| formula | space group | functional | remark | bulk modulus [GPa] | experiment |
|---|---|---|---|---|---|
| Nb2Mg3O8 | R-3m | DFT (PBEsol) | - | 116 | - |
| AlCu2Co2 | I4/mmm | EAM (force field) | - | 94 | - |
| CoPdNi2N | P4/mmm | r2SCAN meta-GGA | not the ground state; doubtful | 216 | - |
| HgCd2S3 | I-4m2 | DFT (PBEsol) | - | 61 | - |
| Cu5AuAg2 | Cmmm | PET-MAD-S 1.6 (machine-learned potential) | - | 123 | - |
| TiNbTa | Imma | DFT (PBEsol) | - | 168 | - |
| zinc-blende MgO | - | DFT-LDA | - | 132 | MgO (phase not stated): bulk modulus = 156 GPa (isothermal, Murnaghan fit to 94.1 GPa, diamond anvil compression) |
| CuMoZrHf | F-43m | DFT (PBEsol) | - | 154 | - |
| CuAuNi2 | P4/mmm | PET-OMat-S (machine-learned potential) | - | 174 | - |
| AgZn2AlSe2S2 | Fmm2 | PET-MAD-S 1.6 (machine-learned potential) | - | 63 | - |
| PbPdF6 | R-3 | DFT (PBEsol) | - | 9 | - |
| Al4ScY | F-43m | SOGGA | - | 90 | - |